First-principles data

## orthorhombic perovskite calcium hafnium oxide
DFT (r2SCAN) results
square root of the per-axis mean-square displacement (MSD) of Ca at 0 K: 0.049 Å
square root of the per-axis mean-square displacement (MSD) of Hf at 0 K: 0.027 Å
square root of the per-axis mean-square displacement (MSD) of O at 0 K: 0.057 Å

## laffittite (AgAsHgS3)
DFT (r2SCAN) results
remark: signs depend on the cell's orientation
Pockels coefficient r13: -14.7 pm/V
Pockels coefficient r11: -7.37 pm/V
Pockels coefficient r51: -7.23 pm/V
Pockels coefficient r21: 5.12 pm/V
Pockels coefficient r53: -5.10 pm/V
Pockels coefficient r62: 4.53 pm/V

## GeO4Ti [No. 14]
DFT (r2SCAN) results
low-frequency dielectric constant: 131.0

## CrF6Nb [No. 2], at 300 K
r2SCAN+U results
phonon frequency below which 50% of the heat is carried for a grain size of 100 nm: 59 cm-1
phonon frequency below which 90% of the heat is carried for a grain size of 100 nm: 340 cm-1

## Ca3IrO6 [No. 14], at 300 K
DFT (r2SCAN) results
median mean free path (MFP) of heat-conducting phonons: 24 nm
median phonon group velocity (heat-carrying modes): 3.1 km s⁻¹
median τph (heat carriers): 6.5 ps

## pseudowollastonite-type barium metagermanate, at 300 K
DFT (r2SCAN) results
frequency ω at which the normalized cumulative κL reaches 50%: 41 cm-1
frequency ω at which the normalized cumulative κL reaches 90%: 112 cm-1

## orthorhombic mercury monoxide, hole transport
HSE06+SOC results
300 K Seebeck coefficient when doped to 1e+18 carriers per cubic centimeter: 653 μV/K
300 K Seebeck coefficient when doped to 1e+19 carriers per cubic centimeter: 455 μV/K
300 K Seebeck coefficient when doped to 1e+20 carriers per cubic centimeter: 263 μV/K
300 K Seebeck coefficient when doped to 1e+21 carriers per cubic centimeter: 109 μV/K

## AgPS [Pnma]
DFT (r2SCAN) results
heat of formation: -0.16 eV/atom

## RhSiTa [No. 62]
r2SCAN+SOC results
remark: The undoped crystal's own electrons and holes change the coefficient by 10 μV/K or more up to 10²¹ per cm³ at 300 K, up to 10²¹ at 600 K and up to 10²¹ at 900 K, and the second set's often at heavier doping and lower temperature too. Those values hang on the overlap, and on giving electrons and holes the same relaxation time. HSE06 gives these bands no gap
intrinsic Seebeck coefficient at 300 K with DOS scattering: -11 μV/K
intrinsic Seebeck coefficient at 600 K with DOS scattering: -19 μV/K
intrinsic Seebeck coefficient at 900 K with DOS scattering: -19 μV/K

## yttrium pentaphosphide (YP5) [No. 11], electron transport
HSE06+SOC results
300 K Seebeck coefficient when doped to 1e+18 carriers per cubic centimeter: -424 μV/K
300 K Seebeck coefficient when doped to 1e+19 carriers per cubic centimeter: -229 μV/K
300 K Seebeck coefficient when doped to 1e+20 carriers per cubic centimeter: -71 μV/K

## CoHfF6 [R-3]
r2SCAN+U results
magnetization M: 0.00 μB/atom

## BiO6PtSb [No. 163], at 300 K
DFT (r2SCAN) results
median mean free path (MFP) of heat-conducting phonons: 36 nm
median phonon group velocity (heat-carrying modes): 2.2 km s⁻¹
median τph (heat carriers): 17 ps